Simulation summary

* ScCuTe₂ (space group #186): DFT (PBE) lightest principal electron mass 0.66 mₑ, effective electron mass mn* in the direction of largest mass 1.07 mₑ, electron density-of-states effective mass 2.55 mₑ, interband spacing to the next-higher band at the electron band edge 0.15 eV, smallest splitting between the lowest and next conduction bands near the conduction band minimum 0.03 eV, lowest hole effective mass in any crystal direction 0.21 mₑ
* MnVGe (space group #216): r2SCAN meta-GGA √⟨v_F²⟩ 4.32 10⁵ m/s, ω_p²(majority spin) − ω_p²(minority spin) -1.3 eV²
* BiCa₄Te₂I (space group #65): r2SCAN+rVV10 theoretical density 4.68 g/cm3, E_hull (compound itself excluded from the hull) 21 meV per atom, E_coh 3.87 eV atom⁻¹
* MoSi2O7 (space group C2): r2SCAN meta-GGA (remark: without LO-TO splitting) maximum zone-center phonon frequency (no LO-TO splitting) 1139 cm⁻¹
* IrO₃ (space group #167): r2SCAN meta-GGA net spin moment 0.00 μB/atom
* In₃Ti₉H₂ (space group #166): r2SCAN meta-GGA average volume per atom 15.5 Å³/atom
* Au₃Rb₃Sb₂ (space group #166): r2SCAN+rVV10 average electron effective mass 0.31 mₑ
* Au₂BaSi₂ (space group #139): PBEsol, quasi-harmonic to first order orientationally averaged linear TEC α at T = 300 K (GGA-PBEsol) 16.4 ×10⁻⁶ K⁻¹, average αL (PBEsol, 300–1000 K) 17.0 ×10⁻⁶ K⁻¹, average Grüneisen parameter at 300 K (PBEsol) 2.27, PBEsol temperature derivative of pressure at constant volume at 300 K 4.35 MPa/K
* LaB₃C₃ (space group #51): r2SCAN meta-GGA average volume per atom 11.8 Å³/atom
* Cu₄K₃Se₄ (space group #187): r2SCAN+rVV10 net spin moment 0.00 μB/atom
* Mg₃Pt₃Ge₂Bi (space group #119): r2SCAN meta-GGA planar-surface αs 31 %, Q_LSP (−ε′/ε″) at 633 nm 1.72, reflectivity at 633 nm 76 %, visible light transmittance of a film 10 nm thick 58 %
* RbNaZn2P2 (space group Pmma): HSE06 hybrid DFT calculated bandgap energy 1.36 eV
* SnPbK₂O₃ (space group #4): DFT (PBEsol) theoretical density 4.92 g/cm3
* CdK₆Te₄ (space group #186): r2SCAN+rVV10 heat of formation -1.15 eV atom⁻¹
* BaAuPb3 (space group P4/nmm): r2SCAN meta-GGA ω_max(Γ) without LO-TO splitting 116 cm⁻¹, wavenumber of the softest optical phonon 18 cm⁻¹, frequency of Ba vibrating in phase with its periodic images 53 cm⁻¹
* CsTaWO6 (space group Ima2): r2SCAN meta-GGA net spin moment 0.00 μB/atom
* Cd₄Sc₃Pa (space group #229): r2SCAN meta-GGA theoretical density 7.21 g/cm3, E_hull (compound itself excluded from the hull) 193 meV per atom, E_coh 2.92 eV atom⁻¹, DOS at the Fermi level 0.86 per eV per atom
* SnCdP₂ chalcopyrite: a learned potential, harmonic, on a structure that the potential relaxed and DFT didn't MLIP-predicted lowest ω_opt(Γ) (< 0 if imaginary) 58 cm⁻¹, highest zone-centre mode wavenumber from an ML force field neglecting LO/TO splitting 360 cm⁻¹, phonon ω_min over cell-doubling q (ML potential, < 0 if imaginary) 49 cm⁻¹, largest imaginary phonon frequency from a machine-learning potential (given as negative, 0 if none) 0 cm⁻¹, phonon ω_max (MLIP) 370 cm⁻¹, first moment of the normalised phonon DOS from a machine-learned potential 207 cm⁻¹
* TaKO₃ (space group #221): the Bethe-Salpeter equation (on r2SCAN's bands) lowest singlet exciton binding energy from the Bethe–Salpeter equation 0.228 eV, splitting between the lowest singlet and the lowest bright exciton 15 meV
* Nb₂K₂O₅ (space group #123): r2SCAN meta-GGA average volume per atom 14.2 Å³/atom
* BaPb2S3 (space group Pmmn): r2SCAN+rVV10 electron density-of-states effective mass 0.84 mₑ, lightest principal electron mass 0.38 mₑ, effective electron mass mn* in the direction of largest mass 1.58 mₑ, interband spacing to the next-higher band at the electron band edge 0.07 eV, hole density-of-states effective mass 0.97 mₑ, lowest hole effective mass in any crystal direction 0.35 mₑ
* MoThB₄ (space group #65): r2SCAN meta-GGA (remark: the magnetic order is undecided) largest local moment 0.21 μB, μ0M 0.06 T, spin polarization ratio at the Fermi energy (absolute value) 15 %, energy gain of the FM state over the most stable alternative spin configuration -1 meV per magnetic atom
* PbLi₂S₂ (space group #164): r2SCAN+rVV10 theoretical density 4.74 g/cm3, E_hull (compound itself excluded from the hull) 31 meV per atom, E_coh 3.64 eV atom⁻¹
* LuTaO4 (space group P21): r2SCAN meta-GGA theoretical density 10.04 g/cm3, E_coh 7.41 eV atom⁻¹ [experimental value: LuTaO4 (phase not stated): density = 9.75 g/cm³]
* KBe₂BO₃F₂ (space group #167): r2SCAN meta-GGA electronic dielectric constant 2.19
* Mg4ZnO5 (space group I4/mmm): HSE06 hybrid DFT calculated minimum vertical gap between the valence and conduction bands 5.48 eV
* NiKAs (space group #129): r2SCAN+rVV10 theoretical density 4.48 g/cm3, E_hull (compound itself excluded from the hull) 57 meV per atom, E_coh 3.34 eV atom⁻¹, DOS at the Fermi level 0.76 per eV per atom
* InSiH₂Cl (space group #11): HSE06 hybrid DFT calculated minimum vertical gap between the valence and conduction bands 2.54 eV
* Mg₂LiNaF₆ (space group #146): DFT (PBEsol) εs 7.1
* PtKRbTe₂ (space group #44), temperature: 300, bands: hse06, carriers: holes, doping: 19: AMSET (r2SCAN's bands fitted to HSE06's, with spin-orbit coupling) AMSET p-type PF_best/PF_worst at 300 K and the optimal doping for the best axis 209.0
* Sn₂KBr₅ (space group #140): r2SCAN meta-GGA hole density-of-states effective mass 4.50 mₑ, energy separation to the next band at the valence band maximum 0.26 eV, smallest energy separation to the next band among states near the valence band maximum 0.01 eV, ⟨m*⟩(heavier carrier)/⟨m*⟩(lighter carrier) 4.59, larger of the average electron and hole effective masses 2.07 mₑ
* Al₂Be₂Y (space group #139): r2SCAN meta-GGA net spin moment 0.00 μB/atom